DFT results

| crystal | space group | method | remark | energy of mixing from HfZr3O8 and HfSn3O8 in the P-42m structure [meV/atom] |
|---|---|---|---|---|
| HfZr2SnO8 | P-42m | DFT-r2SCAN | doubtful: it includes the strain energy of another functional's geometry | -16.26 |